Calculated properties

## ScRhGe (#62), temperature: 1600
PET-MAD, by classical dynamics at 300 K results
αL(300 K) from MD with a universal MLIP: 10.9 10⁻⁶/K

## Nb5Ni6Sn6 (#8), temperature: 1200
PET-MAD, by classical dynamics at 300 K results
αL(300 K) from MD with a universal MLIP: 8.4 10⁻⁶/K

## Sc3SbTe3 (#214), temperature: 1200
PET-MAD, by classical dynamics at 300 K results
αL(300 K) from MD with a universal MLIP: 14.0 10⁻⁶/K

## RuOsSi2 (#225), temperature: 1600
PET-MAD, by classical dynamics at 300 K results
αL(300 K) from MD with a universal MLIP: 10.6 10⁻⁶/K

## MgF2 (#10), temperature: 800
PET-MAD, by classical dynamics at 300 K results
αL(300 K) from MD with a universal MLIP: 7.5 10⁻⁶/K

## Pt2Sb3Te (#4), temperature: 1200
PET-MAD, by classical dynamics at 300 K results
αL(300 K) from MD with a universal MLIP: 7.7 10⁻⁶/K

## rock-salt YSb (#225), temperature: 800
PET-MAD, by classical dynamics at 300 K results
αL(300 K) from MD with a universal MLIP: 11.8 10⁻⁶/K

## Zr3O3N2 (#63), temperature: 1200
PET-MAD, by classical dynamics at 300 K results
αL(300 K) from MD with a universal MLIP: 6.0 10⁻⁶/K